bare (110)-oriented tantalum surface, surface Ta atom (bonded to 10 Ta, and to 2 C and O of the adsorbate; level with the adsorbate-free surface's top heavy atom) beside reacted W(CO)6 (split into C5O5W (on Ta) and CO (on Ta)), adsorbed at a surface density of 0.81 × 10¹⁴ per cm² | PBEsol ΔSCF on r²SCAN+rVV10 geometries (remark: its lab check passed, but had no case like this; other products may be lower) | Ta 4f7/2 core-level binding energy (CLBE, Fermi-level reference, aligned to one measured peak): 22.09 eV | Ta 4f7/2 BE shift from the substrate signal: 0.52 eV